First-principles data

indium gallium zinc oxide [P2/m, #10], Li substitutional on Zn, Ga and Zn ordered in rows, charge +1, spin 1, about C1 symmetry, nucleus: Ga with 5 O at 1.87 to 2.13 Å, 1.91 Å from the atom with the most spin
functional: DD-PBE0 on HSE06 geometries
⁶⁹Ga quadrupolar coupling constant CQ: -15.0 MHz
Voronoi atomic spin population ρ: -0.011 electrons